Computed values

crystal; system; functional; remark; result
a-SiO2 (4.1 OH/nm²); "Cl atom (bonded to In; accepting an H bond from O) of intact adsorbed InCl3, surface coverage 0.69 nm⁻²"; HSE06 ΔSCF on r2SCAN+rVV10 geometries; "its lab check passed, but had no case like this; one small patch, and a learned potential made the glass; the surface is metastable, as it has a lower form"; Cl 2p3/2 core-level binding energy (CLBE, from the surface's pre-adsorption vacuum level, aligned to one measured peak) 204.97 eV
bare Ru(0001); "Cl atom (bonded to Hf, and to 2 Ru of the surface; one of 2 alike) of intact adsorbed HfCp2Cl2, coverage 0.99 per nm²"; RPBE ΔSCF on r2SCAN+rVV10 geometries; "its lab check passed, but had no case like this; at best metastable, as a reacted form is lower"; E_B(Cl 2p3/2) (E_F = 0, calibrated to one experimental line) 199.25 eV
H-terminated Si(100)-(2×1) (one H per dimer atom); "Cl atom (in Cl3Zr; bonded to Zr; one of 3 alike) of the adsorbed product of the step Si-H* + ZrCl4 → Si-ZrCl3* + HCl, surface coverage 0.85 nm⁻²"; PBEsol ΔSCF on r2SCAN+rVV10 geometries; "its lab check passed, but had no case like this; the product may have lower forms"; Cl 2p3/2 core-level binding energy (CLBE, from the surface's pre-adsorption vacuum level, aligned to one measured peak) 204.15 eV
HfO2(001) (monoclinic, hydroxylated, bridging OH at 7.6 nm⁻²); "Cl atom (in ClMoO2; bonded to Mo; accepting an H bond from O) of the adsorbed product of the step O-H* + MoO2Cl2 → O-MoO2Cl* + HCl, surface coverage 0.95 nm⁻²"; HSE06 ΔSCF on r2SCAN+rVV10 geometries; "its lab check passed, but had no case like this; the product may have lower forms"; Cl 2p3/2 core-level binding energy (CLBE, from the surface's pre-adsorption vacuum level, aligned to one measured peak) 203.73 eV
clean α-Al2O3(0001); "Cl atom (in Cl2HSi; bonded to Si, and to Al of the surface; one of 2 alike) of reacted SiHCl3 (split into Cl2HSi (on Al and O) and Cl (on Al)), surface coverage 0.73 nm⁻²"; HSE06 ΔSCF on r2SCAN+rVV10 geometries; "its lab check passed, but had no case like this; other products may be lower"; Cl 2p3/2 core-level binding energy (CLBE, from the surface's pre-adsorption vacuum level, aligned to one measured peak) 205.92 eV
Mo(110), with half a layer of O in threefold hollows (2×1); Cl atom (bonded to 3 Mo of the surface) of adsorbed atomic Cl, coverage 0.89 per nm²; r2SCAN ΔSCF on r2SCAN+rVV10 geometries; -; E_B(Cl 2p3/2) (E_F = 0, calibrated to one experimental line) 198.89 eV